Computed values

orthorhombic LiMnO₂ was studied in hybrid DFT (HSE06), where its theoretical band gap equals 3.46 eV.